Calculated properties

## rutile tin dioxide, C_{O}, q = -1, 1 unpaired spin
PBEsol results
distance between C and its nearest Sn neighbour: 2.07 angstrom
k_stretch(C–Sn) for the nearest Sn: 14.4 eV/Å²
d(C–Sn) for the 2nd–3rd nearest Sn atoms: 2.08 angstrom
C–Sn stretching force constant for the 2nd to 3rd nearest Sn atoms: 13.1 eV/Å²
distance between C and its nearest O neighbour: 2.73 angstrom
k_stretch(C–O) for the nearest O: 3.7 eV/Å²